First-principles data

A15 Zr3Sn in Pm-3n, W substituting for Zr, 1 in 24; WC; density of states within about 0.4 eV of the Fermi energy 1.247 states/eV per atom
AlGaNP in R3m, neutral Al-on-P antisite, 28-atom cell, from the pure elements; MACE-MPA-0 (machine-learned potential); formation energy 1.80 eV